DFT results

When the Fe-Co compound Fe7Co (Cmmm) (+3.6% shear strain between [010] and [001]) is calculated with PBE, the DOS within ~0.2 eV of EF is 0.854 states/eV per atom, the DOS spin polarization near EF is 16.55 %, the largest on-site spin moment is 2.563 μB, the strain energy per atom is 2.409 meV atom⁻¹ and the shear stress is 1.923 GPa.
When fluorite-type chromium(II) hydride is calculated with r2SCAN (remark: not the ground state), the magnetic moment is 1.08 μ_B/atom.